Simulation summary

r2SCAN gives AlBPSb [Pm] (-1% biaxial strain in the (001) plane) a reflectance at 589 nm of 33.44 %, a n(589 nm) of 3.725, a k (589 nm) of 0.247, a n(193 nm) of 1.486 and a k (193 nm) of 2.865.